Calculated properties

Q: What does r2SCAN-D4/SMD//B3LYP-D4 with no outer waters give for the aqueous conversion of [Ru(C5H8NO4)(OH)(H2O)3]⁺ (octahedral, doublet, ligand bound by 1 amine N and 1 carboxyl O, protonated at carboxyl O) to [Ru(C5H8NO4)(OH)(H2O)2]⁺ (octahedral, doublet, ligand bound by 1 amine N and 2 carboxyl O, protonated at carboxyl O) (balanced by liquid water; ligand, in any protonation state: L-glutamate) (remark: not checked against measurements)?
A: The standard ΔG at 25 °C is 4.6 kJ/mol.